Calculated properties

A neutral aluminum-on-antimony antisite defect in zinc-blende AlSb (supercell size: 32 atoms) was studied in DFT-PBE, where its average outward movement of the atoms coordinating the defect site equals -0.105 Å and its largest displacement of a host atom equals 0.105 Å.
Within DFT-r2SCAN, a neutral vacancy on the selenium sublattice in SnCdSeTe [R3m] (supercell size: 28 atoms) is found to have an average outward movement of the atoms coordinating the defect site of -0.157 Å and a largest displacement of a host atom of 0.567 Å.
Within r2SCAN+D3(BJ), a neutral vacancy on the cadmium sublattice in brucite-type H₂CdO₂ (supercell size: 30 atoms) is found to have an average outward movement of the atoms coordinating the defect site of 0.230 Å and a largest displacement of a host atom of 0.594 Å.
Within DFT-PBE, a neutral Ti-on-Hf antisite in HfTiS4 [Pc] (24-atom cell) is found to have an average outward movement of the atoms coordinating the defect site of -0.060 Å and a largest displacement of a host atom of 0.090 Å.
A neutral O vacancy (site 3 of 4) in monoclinic LaTaO4 [P21/c] (24-atom cell) was studied in DFT-PBE, where its average outward movement of the atoms coordinating the defect site equals 0.018 Å and its largest displacement of a host atom equals 0.166 Å.
A neutral iodine-on-silver antisite defect (6-fold site) in Ag₅O₆I [R-3c] (supercell size: 24 atoms) was studied in DFT-PBEsol, where its average outward movement of the atoms coordinating the defect site equals -0.002 Å and its largest displacement of a host atom equals 0.436 Å.
Within DFT-PBE, a neutral germanium-on-silicon antisite defect (next to 3 Ge and 1 Si) in SiGe [Pmc2₁] (supercell size: 24 atoms) is found to have an average outward movement of the atoms coordinating the defect site of 0.045 Å and a largest displacement of a host atom of 0.051 Å.
Within DFT-r2SCAN, a neutral Si vacancy (site 3 of 5) in SnSi5 [P21/m] (24-atom cell) is found to have an average outward movement of the atoms coordinating the defect site of -0.535 Å and a largest displacement of a host atom of 1.925 Å.
Within DFT-PBE, a neutral phosphorus-on-lithium antisite defect in LiPS₃ [C2/m] (supercell size: 30 atoms) is found to have an average outward movement of the atoms coordinating the defect site of 0.025 Å and a largest displacement of a host atom of 0.269 Å.
A neutral vacancy on the rhodium sublattice (11-fold site) in rhodium silicide (Rh₃Si₂) [P-3m1] (supercell size: 30 atoms) was studied in DFT-PBEsol, where its average outward movement of the atoms coordinating the defect site equals -0.058 Å and its largest displacement of a host atom equals 0.221 Å.
Within DFT-r2SCAN, a neutral vacancy on the sodium sublattice in ferroelectric NaNO₂ (supercell size: 32 atoms) is found to have an average outward movement of the atoms coordinating the defect site of 0.124 Å and a largest displacement of a host atom of 0.355 Å.
A neutral vacancy on the lead sublattice (site 1 of 2) in PbSiC₂ [P3m1] (supercell size: 32 atoms) was studied in DFT-PBEsol, where its average outward movement of the atoms coordinating the defect site equals -1.414 Å and its largest displacement of a host atom equals 2.665 Å.
Within DFT-PBE, a neutral vacancy on the silicon sublattice (site 6 of 14) in tin silicide (SnSi₇) [Pm] (supercell size: 32 atoms) is found to have an average outward movement of the atoms coordinating the defect site of -0.610 Å and a largest displacement of a host atom of 2.313 Å.
Within DFT-PBEsol, a neutral mercury-on-zinc antisite defect (site 3 of 3) in mercury zinc sulfide (Hg₂Zn₃S₅) [Cm] (supercell size: 30 atoms) is found to have an average outward movement of the atoms coordinating the defect site of 0.173 Å and a largest displacement of a host atom of 0.176 Å.
Within DFT-PBE, a neutral germanium-on-aluminum antisite defect in lanthanum aluminum germanide (LaAlGe) [I4₁md] (supercell size: 30 atoms) is found to have an average outward movement of the atoms coordinating the defect site of 0.069 Å and a largest displacement of a host atom of 0.082 Å.
A neutral vacancy on the zirconium sublattice (3-fold site) in hafnium zirconium nitride (Hf₂Zr₂N₃) [R3m] (28-atom supercell, -0.8% in-plane biaxial strain, (0001)-oriented in the ordered crystal's frame) was studied in DFT-PBE, where its average outward movement of the atoms coordinating the defect site equals 0.051 Å and its largest displacement of a host atom equals 0.111 Å.